atomic N adsorbed on dried amorphous SiO2, with strained, exposed Si and 1.4 free OH per nm², coverage 0.69 per nm² by ωB97M-V//r2SCAN+rVV10 (remark: the same calculation in r2SCAN+rVV10 missed its lab check; one small patch, and a learned potential made the glass; the surface is metastable, as it has a lower form; a bond of the surface opens) → E_ads (negative for stable adsorption) -1.64 eV, adsorption energy per half N2 molecule consumed, free N2 as reference 3.37 eV